Simulation summary

We ran r2SCAN on a P substitutional on As in Pt5YAs in P4/mmm, No. 123 (1 of 4 replaced) and found that its lattice parameter a is 4.063 Å, its cell parameter along the c axis is 7.147 Å, its average distance from the impurity site to the 8 nearest atoms is 2.473 Å and its lattice volume change on a per-atom basis is -0.971 %.

When the Al2GaTi3(100) surface in C2/m, No. 12 (slab thickness = 8.4 Å) is calculated with r2SCAN, the surface energy per unit area is 2.3 J m-2.

We ran PBEsol on a neutral vacancy on the Bi sublattice (12-fold site) in Bi3Ba7O2 in I4/mmm, No. 139 (24 atoms per supercell, pure elements as reference) and found that its formation energy E_f is 3.9 eV.

When the (110) surface of Rb2Cu2HfTe4 in C2/m (11.9 Å film) is calculated with HSE06, the EA is 3.4 eV.